Pb2ZnSi2O7 in P42/mnm, (001) surface by r2SCAN meta-GGA → adsorption energy (E_ads) of H₂O -0.89 eV
scheelite-type PbWO4 in I41/a, (001) surface by r2SCAN meta-GGA → adsorption energy (E_ads) of H₂O -0.64 eV
Ra₃(AsO₄)₂ in P3̄m1, no. 164, (0001) surface plane by r2SCAN meta-GGA → adsorption energy (E_ads) of H₂O -0.75 eV
BeSn₂Si₂O₇ in P4̄2₁m, no. 113, (001) surface plane by r2SCAN meta-GGA → adsorption energy (E_ads) of H₂O -0.37 eV
CeTh₇O₁₆ in R3̄m, no. 166, (0001) surface plane by r2SCAN meta-GGA (remark: with the H2O split) → adsorption energy (E_ads) of H₂O -0.76 eV
Pb₄ZnBeSi₄O₁₄ in P4̄, no. 81, (001) surface plane by r2SCAN meta-GGA → adsorption energy (E_ads) of H₂O -0.64 eV
Pb₂BeSi₂O₇ in P4̄2₁m, no. 113, (001) surface plane by r2SCAN meta-GGA → adsorption energy (E_ads) of H₂O -0.55 eV